First-principles data

[DFT (LDA)] Cu3In2GaO6 [C2/m] (remark: doubtful: it includes the strain energy of another functional's geometry): ΔH_mix relative to CuGaO2 (R-3m) and CuInO2 (R-3m) = 12.81 meV/atom